With PBEsol on r²SCAN+rVV10 geometries, we obtain for perovskite SrTiO3 with 6 Ca for Sr and 6 Zr for Ti in 8 formula units (one quasi-random cell, stress-free, space group P1, pseudocubic axes a ≤ b ≤ c) (remark: not checked against measurements) an avg. Sr Born effective charge (BEC, aa component) of 2.40 e, a bb component of the Born effective charge tensor averaged over Sr sites of 2.47 e, a mean Sr Born charge Z* parallel to the c axis of 2.51 e, an avg. Ca Born effective charge (BEC, aa component) of 2.41 e, a bb component of the Born effective charge tensor averaged over Ca sites of 2.44 e and a mean Ca Born charge Z* parallel to the c axis of 2.48 e. With PBEsol on r²SCAN+rVV10 geometries, we obtain for bismuth- and potassium-codoped perovskite SrZrO3, 1 Bi and 1 K for Sr per 8 formula units (stress-free P1 cell, most stable ordering found, pseudocubic frame with a ≤ b ≤ c) (remark: not checked against measurements; functionals give different space groups) an avg. Sr Born effective charge (BEC, aa component) of 2.48 e, a bb component of the Born effective charge tensor averaged over Sr sites of 2.51 e, a mean Sr Born charge Z* parallel to the c axis of 2.59 e, an avg. Bi Born effective charge (BEC, aa component) of 4.58 e, a bb component of the Born effective charge tensor averaged over Bi sites of 4.25 e and a mean Bi Born charge Z* parallel to the c axis of 4.14 e. With PBEsol on r²SCAN+rVV10 geometries, we obtain for perovskite SrZrO3 with 2 interstitial H and 1 Sr vacancy in 8 formula units (lowest arrangement found, stress-free, space group Pm, pseudocubic axes a ≤ b ≤ c) (remark: not checked against measurements) an avg. Sr Born effective charge (BEC, aa component) of 2.46 e, a bb component of the Born effective charge tensor averaged over Sr sites of 2.48 e, a mean Sr Born charge Z* parallel to the c axis of 2.52 e, an avg. Zr Born effective charge (BEC, aa component) of 5.96 e, a bb component of the Born effective charge tensor averaged over Zr sites of 6.02 e and a mean Zr Born charge Z* parallel to the c axis of 5.47 e. With PBEsol on r²SCAN+rVV10 geometries, we obtain for perovskite CaTiO3:Sr,Zr (2 Sr_Ca + 2 Zr_Ti per 8 f.u.) (unstressed Cc phase, one quasi-random configuration, a ≤ b ≤ c in the pseudocubic frame) (remark: not checked against measurements) an avg. Sr Born effective charge (BEC, aa component) of 2.43 e, a bb component of the Born effective charge tensor averaged over Sr sites of 2.43 e, a mean Sr Born charge Z* parallel to the c axis of 2.61 e, an avg. Ca Born effective charge (BEC, aa component) of 2.49 e, a bb component of the Born effective charge tensor averaged over Ca sites of 2.49 e and a mean Ca Born charge Z* parallel to the c axis of 2.56 e.